DFT results

Within optB88-vdW//r2SCAN+rVV10, the reaction HfI4 → HfI3* + I* at a full inhibitor layer of ethanol (bound by EtOH → C2H5O* + ½ H2; 5.7 per nm²) on clean ruthenium (0001) surface (1.57 nm² cell) (remark: not checked against measurements; from a constrained structure, not a true saddle; includes a rearrangement of the surface; other bonds change too; the inhibitors move aside, over an unknown barrier; the top may be a constrained point on the way into the layer) is found to have an apparent barrier (transition state vs. separated reactants) of 0.52 eV and an inhibitor-induced shift in transition-state energy (inhibited minus uninhibited surface, each at its best site) of 5.16 eV.

Within optB88-vdW//r2SCAN+rVV10, the reaction Ru(tmm)(CO)3 → Ru(tmm)(CO)3* (between the inhibitors; Ru(tmm)(CO)3 = tricarbonyl(trimethylenemethane)ruthenium) at a full inhibitor layer of ethanol (bound by EtOH → C2H5O* + ½ H2; 6.7 per nm²), less one molecule per cell, on clean tungsten (110) surface (1.48 nm² cell) (remark: not checked against measurements; a structure isn't fully relaxed; the inhibitors move aside, over an unknown barrier; the reference layer relaxed to a lower form; the top may be a constrained point on the way into the layer) is found to have an apparent barrier (transition state vs. separated reactants) of 1.20 eV and an activation barrier relative to the adsorbed state of 1.60 eV.

Within ωB97M-V//r2SCAN+rVV10, the reaction [C4H9S]* + HfI4 → I* + [C4H9S]HfI3 at a full inhibitor layer of butanethiol (bound by BuSH + OH* → C4H9S* + H2O; 3.3 per nm²) on amorphous HfO2 with 6.7 OH per nm² (1.19 nm² cell) (remark: not checked against measurements; from a constrained structure, not a true saddle; one patch of a glass that a learned potential made) is found to have an apparent barrier (transition state vs. separated reactants) of -0.86 eV and an activation barrier relative to the adsorbed state of 0.70 eV.

The reaction [C5H7O2]* + Hf(MeCp)2Me2 → Me* + [C5H7O2]Hf(MeCp)2Me (Hf(MeCp)2Me2 = dimethylbis(methylcyclopentadienyl)hafnium) at a full inhibitor layer of acetylacetone (enol) (bound by Hacac + NH2* → C5H7O2* + NH3; 3.4 per nm²), less one molecule per cell, on amorphous Si₃N₄ with 4.3×10¹⁴ cm⁻² NH₂ and 4.3×10¹⁴ cm⁻² NH (1.16 nm² cell) was studied in ωB97M-V//r2SCAN+rVV10 (remark: not checked against measurements; from a constrained structure, not a true saddle; its edge-sharing tetrahedra may be unusually reactive; one patch of a glass that a learned potential made; the slab has a lower form), where its apparent barrier (transition state vs. separated reactants) equals 3.19 eV and its activation barrier relative to the adsorbed state equals 4.24 eV.

Within HSE06-D3(BJ)//r2SCAN+rVV10, the reaction O-[C4H12NSi]* + MoF6 → O-MoF5* + [C4H12NSi]F at a full inhibitor layer of bis(dimethylamino)dimethylsilane (bound by SiMe2(NMe2)2 + H* → SiC4H12N* + C2H7N; 2.1 per nm²), less one molecule per cell, on a-SiO₂ with an OH site density of 4.1 sites/nm² (1.45 nm² cell) (remark: not checked against measurements; its electronic state is in doubt; one patch of a glass that a learned potential made; the reference layer relaxed to a lower form; the slab has a lower form) is found to have an apparent barrier (transition state vs. separated reactants) of 1.76 eV and an activation barrier relative to the adsorbed state of 2.15 eV.

The reaction O-H* + BuCCH → O-(BuCCH·H)* (BuCCH = 1-hexyne) on a-Al₂O₃ with an OH site density of 7.2 sites/nm² (1.11 nm² cell) was studied in rev-vdW-DF2//r2SCAN+rVV10 (remark: r2SCAN+rVV10 missed its lab check on barriers; one patch of a glass that a learned potential made; other bonds change too; the slab has a lower form), where its apparent barrier (transition state vs. separated reactants) equals 0.58 eV.

Within optB88-vdW//r2SCAN+rVV10, the reaction [C6H13S]* + Ru(EtCp)2 → EtCp* + [C6H13S]Ru(EtCp) (Ru(EtCp)2 = bis(ethylcyclopentadienyl)ruthenium) at a full inhibitor layer of hexanethiol (bound by HexSH → C6H13S* + ½ H2; 5.6 per nm²) on clean TiN(100) surface (1.78 nm² cell) (remark: not checked against measurements; a surface atom is drawn up, over an unknown barrier; from a constrained structure, not a true saddle; its electronic state is in doubt) is found to have an apparent barrier (transition state vs. separated reactants) of 10.11 eV and an activation barrier relative to the adsorbed state of 10.77 eV.